delta-GaSe [P63mc], sheet, 3 layers by PBE+D3(BJ) → electron effective mass 0.13 electron masses
MgZn2Al2Si3N8 [Pm] by LDA → electron effective mass 0.42 electron masses
W2MoS3Se3 [Cm] by PBE+D3(BJ) (remark: doubtful) → electron effective mass 0.60 electron masses
YGaO3 [R-3c] by PBE → electron effective mass 0.49 electron masses
ZrTi3S4O4 [Cm] by PBEsol → electron effective mass 1.53 electron masses
YScTaNbO8 [P2] by PBEsol (remark: doubtful) → electron effective mass 2.80 electron masses
Al8P4Sb3As [R3m] by PBEsol → electron effective mass 0.33 electron masses
CdMgZn2Se4 (cadmium magnesium zinc selenide) [P-42m] by PBEsol+D3(BJ) → electron effective mass 0.10 electron masses